Task: estimate the PBE0-D3(BJ)/SMD//B3LYP-D4 result for the aqueous cleavage of the Si-O bond of SiF3-OAl(OH)3⁻ (a cluster model of a silicate of Al) by water (helped by H3PO4) (3 additional explicit water molecules, 1 M etchant, associative mechanism) (remark: this method missed its lab check; in ωB97M-V/SMD it lies below a neighboring minimum, so is no barrier from that side; includes the metal's uptake of water; the metal may hold too few waters; forms with a further bridge, which can be much lower, were left out).
Answer: Gibbs energy of the fourth transition state relative to the separated reactants (H transfer, 25 °C) 2.5 kJ/mol

Task: estimate the r2SCAN-D4/SMD//B3LYP-D4 result for the reaction SiF3-OAl(OH)2(H2O) + OH⁻ (aqueous Si–O cleavage, Al silicate cluster model) (3 additional explicit water molecules, 1 M etchant, associative mechanism) (remark: this method missed its lab check; no saddle was found, so a constrained structure stands in for it; includes the metal's uptake of water; the metal may hold too few waters; forms with a further bridge, which can be much lower, were left out).
Answer: Gibbs energy of the fourth transition state relative to the separated reactants (Si-O breaks, 25 °C) -44.3 kJ/mol

Task: estimate the ωB97M-V/SMD//B3LYP-D4 result for aqueous-phase rupture of the Ti–N linkage in Ti(OH)3-NHTi(OH)3, a molecular model of surface-oxidised titanium nitride, by H2O2 whose O–O bond stays unbroken (1 M etchant, 3 more waters treated explicitly, bond from the metal to the incoming group forms first) (remark: this method missed its lab check; includes the metal's uptake of water; the metal may hold too few waters; forms with a further bridge, which can be much lower, were left out).
Answer: Gibbs energy of the fourth transition state relative to the separated reactants (Ti-N breaks and H transfer, 25 °C) -33.3 kJ/mol and Gibbs energy of the product complex relative to the separated reactants (25 °C) -118.2 kJ/mol

Q: What does PBE0-D3(BJ)/SMD//B3LYP-D4 give for the aqueous cleavage of the Si-N bond of SiF3-N(SiH3)2 (a cluster model of silicon nitride) by acid hydrolysis with H3O⁺ (2 further explicit waters, etchant at 1 mol/L, associative path) (remark: this method missed its lab check)?
A: The Gibbs energy of the fourth transition state relative to the separated reactants (Si-N breaks, 25 °C) is 44.0 kJ/mol and the Gibbs energy of the product complex relative to the separated reactants (25 °C) is -10.2 kJ/mol.

Task: estimate the ωB97M-V/SMD//B3LYP-D4 result for Si–N bond cleavage in the silicon nitride cluster model Si(NH2)F2-NHSiH3 by HF with HCl in aqueous solution (with 3 extra water molecules treated explicitly, 1 mol L⁻¹ preassembled etchant, via an associative pathway) (remark: this method missed its lab check).
Answer: Gibbs energy of the fourth transition state relative to the separated reactants (Si-N breaks and H transfer, 25 °C) -53.5 kJ/mol and Gibbs energy of the product complex relative to the separated reactants (25 °C) -112.5 kJ/mol

Q: What does r2SCAN-D4/SMD//B3LYP-D4 give for wet etching of the Si-N bond of Si(NH2)2-NH in ring cluster Si(NH2)2NH(SiH2NH)3 (silicon nitride model) by water (+3 explicit H2O, pure H2O, associative) (remark: this method missed its lab check)?
A: The Gibbs energy of the fourth transition state relative to the separated reactants (Si-N breaks, 25 °C) is 21.8 kJ/mol and the Gibbs energy of the product complex relative to the separated reactants (25 °C) is -46.6 kJ/mol.

Task: estimate the ωB97M-V/SMD//B3LYP-D4 result for the attack of HF on SiF3-OZr(OH)3 (a cluster representing zirconium silicate) that breaks the Si–O bond in water (3 additional explicit water molecules, 1 M etchant, associative mechanism) (remark: this method missed its lab check; in ωB97M-V/SMD it lies below a neighboring minimum, so is no barrier from that side; includes the metal's uptake of water; the metal may hold too few waters; forms with a further bridge, which can be much lower, were left out).
Answer: Gibbs energy of the fourth transition state relative to the separated reactants (H transfer, 25 °C) -56.7 kJ/mol

Task: estimate the r2SCAN-D4/SMD//B3LYP-D4 result for the aqueous SiF3-OSi(OH)2F + HF + H3O⁺ reaction (Si–O cleavage, SiO2 cluster model) (with 3 extra water molecules treated explicitly, 1 mol L⁻¹ preassembled etchant, via an associative pathway) (remark: this method missed its lab check).
Answer: Gibbs energy of the fourth transition state relative to the separated reactants (Si-O breaks, 25 °C) 33.7 kJ/mol and Gibbs energy of the product complex relative to the separated reactants (25 °C) 26.9 kJ/mol